Computed values

| formula | symmetry | case | method | remark | result |
|---|---|---|---|---|---|
| AgK5O2Se | P4/mmm | uniaxial strain ∥ [001]: -1% | r2SCAN+rVV10 | doubtful | hole mass (harmonic mean over directions) 2.130 m_e |
| BHf4N4Sn | I4/m | - | vdW-DF2 | - | energy of formation -1.13 eV/atom |
| GaNi4Pt4 | I4/mmm | - | WC | - | net moment 0.19 μB/atom |
| Sc4BiSe3 | I4/mmm | - | r2SCAN+D3(BJ)+SOC | - | volume 21.7 Å³/atom |
| Ba2MoO5 | I4mm | - | QSGW | - | calculated smallest direct gap 6.235 eV |
| C10H8ClP3 | P-1 | - | rVV10 | - | energy of formation 0.02 eV/atom |
| MgMnPtRh | F-43m | - | DFT (PBEsol) | - | net moment 1.06 μB/atom |
| Co2HfNiSi5 | P3m1 | uniaxial strain ∥ [0001]: -0.8% | SOGGA | - | density of states within about 0.2 eV of the Fermi level 0.397 states/eV per atom; energy relative to the unstrained cell 0.473 meV/atom; uniaxial stress, positive in tension -1.146 GPa |
| GaTi6Zn | Pm-3 | - | MS2 | - | density of states within about 0.2 eV of the Fermi level 0.788 states/eV per atom |
| PtSe3TeZr | Pm | uniaxial strain ∥ [001]: -1.5% | r2SCAN+rVV10 | - | lattice constant a 6.194 Å; lattice constant b 3.805 Å; lattice constant c 6.178 Å; density 7.424 g/cm³; mean distance to the nearest neighbour 2.585 Å; shortest distance from Pt to its first shell of neighbours 2.533 Å |
| Pd3Rh3ScY5 | Imm2 | - | HSE06 hybrid DFT | doubtful: it includes the strain energy of another functional's geometry | energy of formation -1.03 eV/atom |
| HfNb3O8 | R-3m | +2% (0001) biaxial strain, out-of-plane dimension fixed | PBEsol+DMFT | - | largest lasting moment of a d shell in the paramagnet 0.811 μB; largest instantaneous moment of a d shell 1.522 μB; mass enhancement of the quasiparticles 2.445 |
| Bi4GeSe8Sn | - | 2D sheet, biaxial in-plane strain ε = +2% | rev-vdW-DF2 | doubtful | work function 5.90 eV |
| H6Na3Re | Fm-3m | - | r2SCAN meta-GGA | - | volume 11.5 Å³/atom |
| Be3CdS3Se | Pmm2 | - | r2SCAN meta-GGA | - | density 3.722 g/cm³; mean distance to the nearest neighbour 2.200 Å; lattice constant a 3.622 Å; lattice constant b 3.623 Å; lattice constant c 10.70 Å; mean distance from the Be site to its 4 nearest neighbours 2.176 Å |
| CsFI | I4/mmm | - | HSE06 hybrid DFT | - | bulk modulus 18 GPa |